DFT results

We ran r2SCAN+rVV10 on a neutral Pb atom on Si's site in clean Si(001)-(2×1) capped with a single atomic layer of As (2.36 nm² surface cell) (remark: includes a rearrangement of the surface) and found that its mean nearest-neighbour Pb–host distance in the third atomic layer, below a dimer row is 2.55 Å.